DFT results

When cubic SnSiO4 (F-43m) is calculated with SevenNet-0+D3(BJ) (machine-learned potential), the shear modulus (Hill average) is 23.31 GPa, the Young's modulus (Hill average) is 65.06 GPa, the elastic constant C11 is 120.0 GPa, the elastic constant C12 is 95.82 GPa, the elastic constant C44 is 36.14 GPa and the Poisson's ratio (Hill average) is 0.396.